| Crystal | Space group | Theory | Remark | Result |
|---|---|---|---|---|
| VAu2BaSe4 | I222 | r²SCAN+rVV10 | may be too low, without LO-TO splitting | ω_max 340 1/cm |
| ZnMoO4 (zinc molybdate) | P21/c | r2SCAN meta-GGA | - | ω_max 971 1/cm; highest Γ-point LO phonon wavenumber 971 1/cm; DOS-weighted average phonon frequency ω_av 370 1/cm; Debye temp. (from avg. phonon frequency) 710 K; width of the widest forbidden frequency range between phonon bands 242 1/cm; E_ZPE 68.9 meV atom⁻¹ |
| α-strontium metatantalate | - | r2SCAN meta-GGA | - | ω_max 911 1/cm; DOS-weighted average phonon frequency ω_av 355 1/cm; Debye temp. (from avg. phonon frequency) 681 K; width of the widest forbidden frequency range between phonon bands 41 1/cm; E_ZPE 66.0 meV atom⁻¹; gravimetric heat capacity at constant volume (298 K) 0.316 J g⁻¹ K⁻¹ |
| Hf2Mn | Fd-3m | r2SCAN meta-GGA | - | ω_max 225 1/cm; DOS-weighted average phonon frequency ω_av 134 1/cm; Debye temp. (from avg. phonon frequency) 256 K; width of the widest forbidden frequency range between phonon bands 20 1/cm; E_ZPE 24.9 meV atom⁻¹; gravimetric heat capacity at constant volume (298 K) 0.175 J g⁻¹ K⁻¹ |